{"compound": "AlB2-type ScB2", "space_group": "P6/mmm", "system": "F substituting for B, 1 in 16", "method": "HSE12s", "density of states within about 0.4 eV of the Fermi energy [states/eV per atom]": 0.215}
{"compound": "L12 Ag3In", "system": "As-on-Ag substitution (As(Ag)), 1 in 24", "method": "HSE06", "density of states within about 0.4 eV of the Fermi energy [states/eV per atom]": 0.272}
{"compound": "Ag14GaSn intermetallic", "space_group": "Amm2, No. 38", "system": "neutral vacancy on the Ag sublattice (V(Ag)) (site 1 of 7), 32-atom cell", "method": "SOGGA", "density of states within about 0.4 eV of the Fermi energy [states/eV per atom]": 0.305}
{"compound": "YTaGe", "space_group": "I4/mmm", "system": "neutral Ta interstitial, 30-atom cell", "method": "WC", "density of states within about 0.4 eV of the Fermi energy [states/eV per atom]": 0.717}
{"compound": "Ca8Bi5S (calcium bismuth sulfide)", "space_group": "I-4, No. 82", "system": "In-on-Bi substitution (In(Bi)) (site 1 of 2), 1 in 10", "method": "optB88-vdW", "density of states within about 0.4 eV of the Fermi energy [states/eV per atom]": 0.292}
{"compound": "PtPb2 intermetallic", "space_group": "I4/mcm, No. 140", "method": "PBEsol", "density of states within about 0.4 eV of the Fermi energy [states/eV per atom]": 0.485}
{"compound": "Cs3Bi2 intermetallic", "space_group": "C2/c, No. 15", "system": "Sn-on-Bi substitution (Sn(Bi)), 12.5% Sn", "method": "WC", "density of states within about 0.4 eV of the Fermi energy [states/eV per atom]": 0.858}
{"compound": "Ir3Zn intermetallic", "space_group": "I4/mmm, No. 139", "system": "Ga-on-Zn substitution (Ga(Zn)), 1 in 8", "method": "r²SCAN", "density of states within about 0.4 eV of the Fermi energy [states/eV per atom]": 0.550}
{"compound": "Ba2Au4Sn3Sb (barium gold tin antimonide)", "space_group": "C222, No. 21", "system": "Ca-on-Ba substitution (Ca(Ba)), 1 in 6", "method": "PBEsol", "density of states within about 0.4 eV of the Fermi energy [states/eV per atom]": 0.431}
{"compound": "LaCu2Au intermetallic", "space_group": "Cmcm, No. 63", "method": "r²SCAN", "density of states within about 0.4 eV of the Fermi energy [states/eV per atom]": 0.509, "VRH shear modulus G [GPa]": 25.66, "polycrystalline Young's modulus (Hill) [GPa]": 69.64, "ΔH_mix relative to LaAu3 (P63/mmc) and LaCu3 (P63/mmc) [meV atom⁻¹]": -29.84, "Hill-averaged Poisson ratio": 0.357, "polycrystalline P-wave velocity [km s⁻¹]": 3.485}
{"compound": "SrCa2Ga2 intermetallic", "space_group": "I4/mmm, No. 139", "system": "Ba-on-Sr substitution (Ba(Sr)), 1 in 5", "method": "PBEsol", "density of states within about 0.4 eV of the Fermi energy [states/eV per atom]": 0.879}
{"compound": "Pt2B (platinum boride)", "space_group": "Fddd, No. 70", "system": "neutral Pt interstitial (Pt(i)), 24-atom cell", "method": "rev-vdW-DF2", "density of states within about 0.4 eV of the Fermi energy [states/eV per atom]": 0.385}